{"compound": "ordered Ga0.4Al0.6As", "space_group": "Cm, monoclinic", "system": "-2.4% uniaxial strain along [100]", "method": "SevenNet-0 (machine-learned potential)", "strain energy E_s [meV per atom]": 4.000, "stress along the uniaxial loading direction (positive for tension) [GPa]": -2.242}